First-principles data

With PBE+D3(BJ), we obtain for an iodine-for-selenium substitution (site 2 of 5) in monoclinic Hf₃ZrSe₅Te₃ [Pm, No. 6] (substituted fraction x = 1/10) a substitution energy E_sub of 0.2 eV.
With MACE-MPA-0 (machine-learned potential), we obtain for an arsenic-for-oxygen substitution in cubic potassium tantalate (substituted fraction x = 1/24) a substitution energy E_sub of 7.7 eV.